Within r2SCAN+rVV10, K3TlPu2Se6 (space group C2/m) is found to have a magnetic moment per atom of 0.7 μ_B/atom.
Within r2SCAN shifted to the HSE06 gap, Li3RuCl8 (space group C222) is found to have a n (E ∥ a, λ = 589 nm) of 2.49, a refractive index at 589 nm for light polarized along b of 2.02 and a refractive index along the c axis at 589 nm of 1.15.
Ba2PdAl7 (space group P-4m2) was studied in r²SCAN, where its D(EF) equals 0.45 per eV per atom.
MnVO3 (space group Cmcm) was studied in r2SCAN with spin–orbit coupling, where its orbital moment μL of V for spins parallel to the c axis equals -0.011 μ_B and its local orbital moment on V for spin quantisation along the a axis equals -0.010 μ_B.
LaZnAsO (space group R-3m) was studied in r²SCAN, where its modulus of the zinc nuclear quadrupole coupling e²Qq/h equals 6.72 MHz, its highest-frequency Zn NQR line equals 2.02 MHz, its EFG Vzz (As) equals -0.22 ×10²¹ V/m², its (Vxx − Vyy)/Vzz at the As site equals 0.00, its modulus of the arsenic nuclear quadrupole coupling e²Qq/h equals 1.67 MHz and its highest-frequency As NQR line equals 0.834 MHz.
Tl3Cd2UTe6 (space group C2/m) was studied in r2SCAN+rVV10, where its formation energy relative to the convex hull equals 48 meV/atom, its E_coh equals 3.09 eV/atom, its theoretical density equals 7.84 g cm⁻³ and its formation energy with SOC equals -0.502 eV/atom.
Lu2Te5O13 (space group P-1) was studied in r2SCAN+rVV10, where its effective electron mass at 14° to the [01−1] direction equals 0.86 m_e, its effective electron mass at 16° to the [110] direction equals 1.4 m_e and its effective electron mass at 26° to the [1−10] direction equals 1.9 m_e.
SrYNpO6 (space group P-31c) was studied in r2SCAN with spin–orbit coupling, where its spin-orbit-induced spin splitting in the valence band equals 0.00 meV, its valence-band spin-splitting constant equals 0.00 eV Å, its conduction-band spin splitting Δc equals 0.00 meV and its coefficient α of the linear-in-k spin splitting in the conduction band equals 0.00 eV Å.